DFT results

With r²SCAN+rVV10 with dielectric-dependent hybrid r²SCAN band edges, we obtain for the cubic CdS(110)/tetragonal AlInAs₂(100) [zincblende (110)] heterojunction, coincidence cell 3 (remark: this method missed its lab check) a valence offset (film less substrate) of -1.45 eV and a conduction offset (film less substrate) of -0.43 eV.
Calculations on the trigonal La₂O₂Se(011̄1)/monoclinic Ga₂Se₃(010) heterojunction with r²SCAN+rVV10 with HSE06 band edges yield a valence offset (film less substrate) of -0.71 eV and a conduction offset (film less substrate) of 0.50 eV.
With r²SCAN+rVV10 with HSE06 band edges, we obtain for the orthorhombic LiC(112)/orthorhombic InSbS₃(001) heterojunction a valence offset (film less substrate) of -0.94 eV and a conduction offset (film less substrate) of 1.56 eV.
With r²SCAN+rVV10 with HSE06 band edges, we obtain for P-31m SrSb2O6(10-12) on Fm-3m MgS(100) a valence offset (film less substrate) of -2.60 eV and a conduction offset (film less substrate) of -1.57 eV.
With r²SCAN+rVV10 with HSE06 band edges, we obtain for the orthorhombic Ca₂Sn(001)/trigonal AgScSe₂(101̄4) heterojunction a valence offset (film less substrate) of 1.21 eV and a conduction offset (film less substrate) of 0.24 eV.
With r²SCAN+rVV10 with HSE06 band edges, we obtain for the orthorhombic AlInN₂(110) [wurtzite (10-10)]/tetragonal Bi₂O₂Te(112) heterojunction a valence offset (film less substrate) of -1.37 eV.
Calculations on P-4m2 AlInAs2(100) [zincblende (110)] on I-42d AgInSe2(110) with HSE (remark: not checked against measurements) yield a valence offset (film less substrate) of 0.43 eV and a conduction offset (film less substrate) of 0.95 eV.
Calculations on the hexagonal GaN(112̄0)/rhombohedral MnTiO₃(011̄2) heterojunction with r²SCAN+rVV10 with HSE06 band edges yield a valence offset (film less substrate) of -0.17 eV and a conduction offset (film less substrate) of -0.33 eV.
Calculations on the trigonal BaZnO₂(101̄0)/orthorhombic Ca₂SnO₄(010) heterojunction with r²SCAN+rVV10 with HSE06 band edges yield a valence offset (film less substrate) of 0.98 eV and a conduction offset (film less substrate) of 0.48 eV.
With r²SCAN+rVV10 with HSE06 band edges, we obtain for the cubic MgO(100)/tetragonal CuAlS₂(110) heterojunction a valence offset (film less substrate) of -1.18 eV and a conduction offset (film less substrate) of 2.38 eV.
With r²SCAN+rVV10 with HSE06 band edges, we obtain for the monoclinic Sb₂AsS₂(201̄)/orthorhombic GeSe(100) heterojunction a valence offset (film less substrate) of 0.48 eV and a conduction offset (film less substrate) of -0.25 eV.
With r²SCAN+rVV10 with HSE06 band edges, we obtain for Pa-3 MgTe2(100) on Pbca HfO2(001) a valence offset (film less substrate) of 3.88 eV and a conduction offset (film less substrate) of -0.38 eV.